Simulation summary

crystal	space group	case	method	remark	result	measured
WSe<sub>2</sub>	P6<sub>3</sub>/mmc	2H polytype	optB88-vdW	-	lattice constant a 3.328 angstrom; c-axis length 13.314 angstrom	-
planar-constrained hexagonal h-AlN with 12.5% of the cations replaced by Li and 12.5% by Ta	-	stress-free, one quasi-random Al36Li6Ta6N48 cell	DFT-r2SCAN	not checked against measurements	a 3.353 angstrom; unit-cell parameter c 4.241 angstrom	-
rock salt AlN with Li on 4.17% of the cation sites and Ta on 4.17% of the cation sites	-	stress-free, one quasi-random Al44Li2Ta2N48 cell	DFT-PBEsol	not checked against measurements	a 4.074 angstrom	-
planar-constrained hexagonal h-GaN with 8.33% of the cations replaced by Ca and 8.33% by Si	-	clamped to the wurtzite phase's (0001) plane at 0% biaxial strain, one quasi-random Ga40Ca4Si4N48 cell	DFT (LDA)	not checked against measurements	a 3.176 angstrom; unit-cell parameter c 4.978 angstrom	-
planar-constrained hexagonal h-GaN with 8.33% of the cations replaced by Mg and 8.33% by Si	-	clamped to the wurtzite phase's (0001) plane at 0% biaxial strain, one quasi-random Ga40Mg4Si4N48 cell	DFT-r2SCAN	not checked against measurements	a 3.176 angstrom; unit-cell parameter c 5.017 angstrom	-
LaLuO<sub>3</sub> perovskite	-	(110) film at 0% biaxial strain, space group P-1, pseudocubic axes a ≤ b	r2SCAN+rVV10	not checked against measurements	lattice constant a 4.149 angstrom; b-axis length 4.150 angstrom; c-axis length 4.150 angstrom; volume per formula unit 71.45 Å³; mean bridging-anion bond angle between neighbouring octahedra 143.1 degrees; maximum deviation from 90° of the angles between lattice vectors 0.8 degrees	-
cubic rocksalt (B1) AlN with beryllium and tin substituting 12.5% and 12.5% of the cations, respectively	-	stress-free, one quasi-random Al36Be6Sn6N48 cell	DFT-r2SCAN	not checked against measurements	a 4.122 angstrom	-
cubic rocksalt (B1) ZnO with sodium and aluminum substituting 25% and 25% of the cations, respectively	-	stress-free, one quasi-random Zn24Na12Al12O48 cell	DFT-r2SCAN	not checked against measurements	a 4.262 angstrom	-
B3-type AlN with cation-site occupancies of 16.7% Sr and 16.7% Hf	-	stress-free, one quasi-random Al32Sr8Hf8N48 cell	DFT (LDA)	not checked against measurements	a 4.604 angstrom	-
h-BN-like GaN with 8.33% Fe substitution on the cation sublattice, layers constrained to be planar	-	stress-free, one quasi-random Ga44Fe4N48 cell	r2SCAN+rVV10	not checked against measurements	a 3.311 angstrom; unit-cell parameter c 4.674 angstrom	-
layered hexagonal (held flat) GaN with Mg on 8.33% of the cation sites and Hf on 8.33% of the cation sites	-	clamped to the wurtzite phase's (0001) plane at -2% biaxial strain, one quasi-random Ga40Mg4Hf4N48 cell	r2SCAN+rVV10	not checked against measurements	a 3.164 angstrom; unit-cell parameter c 5.191 angstrom	-
rock salt Al0.75Sc0.25N with Ca on 2.08% of the cation sites and O on 2.08% of the anion sites	-	stress-free, one quasi-random Al35Sc12CaN47O cell	DFT (LDA)	not checked against measurements	a 4.154 angstrom	-
(Sc, V) co-doped rutile TiO<sub>2</sub> with 1 Sc and 1 V on Ti sites in 16 formula units	-	lowest arrangement found, stress-free, space group Cm, the ideal rutile cell's axes a ≤ b	r2SCAN+rVV10	not checked against measurements	lattice constant a 4.596 angstrom; b-axis length 4.596 angstrom; c-axis length 2.960 angstrom; volume per formula unit 31.26 Å³; maximum deviation from 90° of the angles between lattice vectors 0.2 degrees	-
La/H co-substituted polar orthorhombic Hf<sub>0.5</sub>Zr<sub>0.5</sub>O<sub>2</sub>, La at 3.12% of the cation sublattice and H at 1.56% of the anion sublattice	-	stress-free, one quasi-random Zr16Hf15LaO63H cell	DFT-r2SCAN	not checked against measurements	a 5.279 angstrom; b-axis lattice constant 5.069 angstrom; unit-cell parameter c 5.097 angstrom	-
cubic rocksalt (B1) AlN with gallium and lutetium substituting 16.7% and 16.7% of the cations, respectively	-	stress-free, one quasi-random Al32Ga8Lu8N48 cell	DFT-r2SCAN	not checked against measurements	a 4.222 angstrom	-
rutile-type TiO<sub>2</sub> with 1 substitutional In on the Ti sublattice and 1 interstitial Li per 16-formula-unit cell	-	lowest arrangement found, stress-free, space group P1, the ideal rutile cell's axes a ≤ b	DFT (LDA)	not checked against measurements; the rutile cell can't hold a distortion that may lower it	lattice constant a 4.561 angstrom; b-axis length 4.630 angstrom; c-axis length 2.934 angstrom; volume per formula unit 30.98 Å³; maximum deviation from 90° of the angles between lattice vectors 0.1 degrees	-
Al-doped polar orthorhombic Hf<sub>0.25</sub>Zr<sub>0.75</sub>O<sub>2</sub> (Pca2₁) with Al on 6.25% of cation sites and charge-compensating vacancies on 1.56% of O sites	-	stress-free, one quasi-random Zr23Hf7Al2O63 cell	DFT-r2SCAN	not checked against measurements	a 5.269 angstrom; b-axis lattice constant 5.043 angstrom; unit-cell parameter c 5.074 angstrom	-
wurtzite GaN with Ca on 16.7% of the cation sites and Zr on 16.7% of the cation sites	-	(0001) film at -2% biaxial strain, one quasi-random Ga32Ca8Zr8N48 cell	DFT-PBEsol	not checked against measurements	a 3.289 angstrom; unit-cell parameter c 5.400 angstrom	-
planar-constrained hexagonal h-AlN with 8.33% of the cations replaced by Zn and 8.33% by Zr	-	clamped to the wurtzite phase's (0001) plane at -3% biaxial strain, one quasi-random Al40Zn4Zr4N48 cell	r2SCAN+rVV10	not checked against measurements	a 3.070 angstrom; unit-cell parameter c 4.807 angstrom	-
Zn<sub>0.67</sub>Mg<sub>0.33</sub>O:Hf with compensating cation vacancies, layered hexagonal with the layers fixed flat, cation-site fractions 4.17% Hf and 4.17% vacant	-	stress-free, one quasi-random Zn28Mg16Hf2O48 cell	DFT (LDA)	not checked against measurements	a 3.414 angstrom; unit-cell parameter c 4.332 angstrom	-
layered hexagonal (held flat) GaN with Sr on 4.17% of the cation sites and Si on 4.17% of the cation sites	-	stress-free, one quasi-random Ga44Sr2Si2N48 cell	DFT (LDA)	not checked against measurements	a 3.311 angstrom; unit-cell parameter c 4.655 angstrom	-
zb-Zn<sub>0.67</sub>Mg<sub>0.33</sub>O:Ca with Ca on 16.7% of cation sites	-	stress-free, one quasi-random Zn24Mg16Ca8O48 cell	DFT (LDA)	not checked against measurements	a 4.592 angstrom	-
planar-constrained hexagonal h-GaN with 8.33% of the cations replaced by Li and 8.33% by P	-	stress-free, one quasi-random Ga40Li4P4N48 cell	DFT (LDA)	not checked against measurements	a 3.266 angstrom; unit-cell parameter c 4.566 angstrom	-
Ba-doped polar orthorhombic Hf<sub>0.5</sub>Zr<sub>0.5</sub>O<sub>2</sub> (Pca2₁) with Ba on 6.25% of cation sites and charge-compensating vacancies on 3.12% of O sites	-	(001) film at 0% biaxial strain, one quasi-random Hf15Zr15Ba2O62 cell	DFT-r2SCAN	not checked against measurements	a 5.313 angstrom; b-axis lattice constant 5.051 angstrom; unit-cell parameter c 5.138 angstrom	-
rutile TiO2 with 1 Be for Ti and 1 W for Ti in 16 formula units	-	lowest arrangement found, stress-free, space group P1, the ideal rutile cell's axes a ≤ b	r2SCAN+rVV10	not checked against measurements; the rutile cell is partly reconstructed; the rutile cell can't hold a distortion that may lower it	lattice constant a 4.583 angstrom; b-axis length 4.634 angstrom; c-axis length 2.944 angstrom; volume per formula unit 31.26 Å³; maximum deviation from 90° of the angles between lattice vectors 0.2 degrees	-
calcium- and hafnium-codoped wurtzite Al<sub>0.67</sub>Sc<sub>0.33</sub>N, with 4.17% and 4.17% of cation sites occupied, respectively	-	stress-free, one quasi-random Al28Sc16Hf2Ca2N48 cell	r2SCAN+rVV10	not checked against measurements	a 3.314 angstrom; unit-cell parameter c 5.016 angstrom	-
rutile TiO<sub>2</sub> with 1 Mg_Ti and 1 V_O per 8-f.u. cell	-	lowest arrangement found, (110) film clamped to the lattice of MoO2, space group P1, the ideal rutile cell's axes a ≤ b	DFT (LDA)	not checked against measurements; for one orientation of the dopants; the film keeps a shear from its dopants' order	lattice constant a 4.733 angstrom; b-axis length 4.747 angstrom; c-axis length 2.758 angstrom	-
perovskite SrTiO<sub>3</sub>:Ba (4 Ba_Sr per 8 f.u.)	-	one quasi-random cell, (110) film at -2% biaxial strain, space group Ama2, pseudocubic axes a ≤ b	r2SCAN+rVV10	not checked against measurements; for one orientation of the dopants	lattice constant a 3.938 angstrom; b-axis length 3.938 angstrom; c-axis length 3.871 angstrom; volume per formula unit 59.99 Å³; mean bridging-anion bond angle between neighbouring octahedra 174.6 degrees; maximum deviation from 90° of the angles between lattice vectors 1.9 degrees	-
SiC	F-43m	under a constant hydrostatic pressure of 4 GPa	RPBE	-	lattice constant a 4.371 angstrom	SiC (3C, F-43m) at ambient pressure: a = 4.36 Å (300 K)
rutile TiO<sub>2</sub> with 2 Ga_Ti and 1 V_O per 8-f.u. cell	-	lowest arrangement found, (110) film clamped to the lattice of MoO2, space group P1, the ideal rutile cell's axes a ≤ b	DFT-PBEsol	not checked against measurements; for one orientation of the dopants; the film keeps a shear from its dopants' order	lattice constant a 4.770 angstrom; b-axis length 4.783 angstrom; c-axis length 2.774 angstrom	-
cubic rocksalt (B1) Al<sub>0.67</sub>Sc<sub>0.33</sub>N with magnesium and silicon substituting 8.33% and 8.33% of the cations, respectively	-	stress-free, one quasi-random Al24Sc16Si4Mg4N48 cell	DFT (LDA)	not checked against measurements	a 4.184 angstrom	-
planar-constrained hexagonal h-AlN with 8.33% of the cations replaced by In and 8.33% by Lu	-	stress-free, one quasi-random Al40In4Lu4N48 cell	DFT-PBEsol	not checked against measurements	a 3.383 angstrom; unit-cell parameter c 4.303 angstrom	-